Computed values

According to HSE06, LiYAuIn [F-43m] (remark: doubtful: the gap is so narrow that the bands may be inverted) has a conduction-band effective mass of 0.42 m₀. At the r2SCAN level, Ag<sub>2</sub>ZnSiS<sub>2</sub>Te<sub>2</sub> [C2] shows a conduction-band effective mass of 0.16 m₀. At the PBEsol level, In<sub>2</sub>Al<sub>5</sub>Sb<sub>7</sub> [I-4m2] shows a conduction-band effective mass of 0.06 m₀. According to HSE06+D3(BJ), H2GaCl5 [P1] has a conduction-band effective mass of 0.74 m₀. At the HISS level, Ga<sub>3</sub>Al<sub>2</sub>BN<sub>6</sub> [P3m1] shows a conduction-band effective mass of 0.36 m₀. According to HSE06, ZnTaVO<sub>6</sub> [P1] (remark: doubtful) has a conduction-band effective mass of 4.39 m₀. At the HISS level, CdHgSTe [R3m] (remark: doubtful: the gap is so narrow that the bands may be inverted) shows a conduction-band effective mass of 0.06 m₀. According to r2SCAN, Be<sub>2</sub>CuScTe<sub>4</sub> [I-42m] has a conduction-band effective mass of 0.76 m₀. According to BLYP, ZnHgTi2O6 [R3] (remark: doubtful) has a conduction-band effective mass of 1.65 m₀. At the HSE06 level, PbGeO4 [P21/c] shows a conduction-band effective mass of 0.14 m₀. At the PBEsol level, MgAgAsO<sub>4</sub> [Cmcm] shows a conduction-band effective mass of 0.32 m₀. According to rVV10, ZrS<sub>2</sub>Br<sub>2</sub> [C2/m] (remark: doubtful) has a conduction-band effective mass of 1.55 m₀. According to PBEsol, CsLiTeBr<sub>5</sub>Cl [P1] has a conduction-band effective mass of 1.61 m₀. At the r2SCAN level, In<sub>2</sub>Al<sub>4</sub>As<sub>3</sub>PSb<sub>2</sub> [C2] shows a conduction-band effective mass of 0.11 m₀. At the PBEsol level, Ba<sub>3</sub>Sr<sub>3</sub>Se<sub>2</sub>Te<sub>4</sub> [C2] (remark: doubtful) shows a conduction-band effective mass of 0.37 m₀. At the r2SCAN level, Cd<sub>2</sub>Zn<sub>2</sub>S<sub>3</sub>Se [P3m1] shows a conduction-band effective mass of 0.16 m₀. At the HSE06 level, Ag2CdSiSTe3 [Cm] shows a conduction-band effective mass of 0.14 m₀. According to HSE12, In<sub>3</sub>AlSbAs<sub>3</sub> [Amm2] has a conduction-band effective mass of 0.06 m₀. At the PBEsol+D3 level, MgCd5ZnTe7 [R3m] shows a conduction-band effective mass of 0.07 m₀. At the r2SCAN level, Na2Li4AsSb [Pmm2] shows a conduction-band effective mass of 0.37 m₀. At the mTASK level, Mg<sub>3</sub>ZnSi<sub>4</sub>As<sub>8</sub> [P1] (remark: doubtful) shows a conduction-band effective mass of 0.24 m₀. According to PBEsol, La2CN2O2 [P-3m1] (remark: doubtful) has a conduction-band effective mass of 1.35 m₀. At the MS2 level, GaAl<sub>2</sub>N<sub>3</sub> [I-4m2] shows a conduction-band effective mass of 0.25 m₀. At the LDA level, CsRb<sub>4</sub>I<sub>2</sub>Cl<sub>3</sub> [Immm] shows a conduction-band effective mass of 0.34 m₀.